{"compound": "ordered Hf0.5Ti0.5O2", "space_group": "P-1, triclinic", "method": "r2SCAN+U", "density [g/cm³]": 7.39, "energy above competing phases [meV/atom]": 17, "experiment": "Hf0.5Ti0.5O2 (Pbcn): density = 7.21 g/cm³"}
{"compound": "B11 TiAu", "space_group": "P4/nmm", "system": "(110) surface", "method": "r2SCAN", "work function [eV]": 4.56}
{"compound": "strontium peroxide", "space_group": "Immm, orthorhombic", "system": "(201) face", "method": "r2SCAN", "ionization energy [eV]": 3.97}
{"compound": "Cs2V4O9", "space_group": "I-42d, tetragonal", "method": "r2SCAN", "volume [Å³ per atom]": 16.6}
{"compound": "Ba3AlF9", "space_group": "Pnma, orthorhombic", "system": "(210) face", "method": "r2SCAN", "ionization energy [eV]": 8.01}
{"compound": "Zn4BeS5", "space_group": "I-4m2, tetragonal", "method": "HSE06", "calculated least direct gap [eV]": 3.81}
{"compound": "Ti5MoN6", "space_group": "P-3m1", "method": "r2SCAN", "density [g/cm³]": 6.07, "cohesive energy [eV/atom]": 6.47, "states at Fermi level [per eV per atom]": 0.467}
{"compound": "Sb2(SeO3)2(SeO4)", "space_group": "C2/c", "method": "HSE06", "magnetic moment [μB per atom]": 0.00}
{"compound": "PbCdF6", "space_group": "R-3, rhombohedral", "system": "ion: F, by: vacancy, directions: 1", "method": "a search for hops corrected in HSE06 (with a learned potential, which alone relaxed some or all structures)", "remark": "here with no correction for the supercell's size", "migration barrier for F by vacancies along the easiest path, by HSE06 [eV]": 0.45}
{"compound": "Rb2LiMnH6", "space_group": "P-3m1, trigonal", "method": "r2SCAN", "shear modulus [GPa]": 11, "Young's modulus [GPa]": 28}
{"compound": "antiperovskite Fe3SnC", "space_group": "Pm-3m, cubic", "method": "r2SCAN", "magnetic moment [μB per atom]": 0.00}
{"compound": "RuPS", "space_group": "P213, cubic", "method": "r2SCAN+rVV10", "largest atomic moment [μB]": 0.46, "magnetisation [T]": 0.19, "size of the spin polarisation at Fermi level [%]": 21, "lead of parallel spins over the best other order [meV per magnetic atom]": 6}
{"compound": "ScNb2O6", "space_group": "P42/mnm, tetragonal", "method": "r2SCAN", "volume [Å³ per atom]": 11.9}
{"compound": "Li2Ca4Si4O13", "space_group": "P-1", "method": "diffusion Monte Carlo on cohesion (with LDA's fixed nodes, against r2SCAN)", "correction by diffusion Monte Carlo to the cohesive energy [eV per atom]": -0.01}
{"compound": "Tb3CuSnS7", "space_group": "P63, hexagonal", "method": "r2SCAN", "remark": "4f levels left out", "calculated band gap [eV]": 1.86}
{"compound": "Rb2Se2", "space_group": "P-62m, hexagonal", "system": "ion: Rb, by: vacancy, directions: 1", "method": "r2SCAN (on a learned potential's structures, which DFT didn't relax again where its forces were small, with any size correction from that potential's own relaxations)", "migration barrier for Rb by vacancies along the easiest path [eV]": 0.35}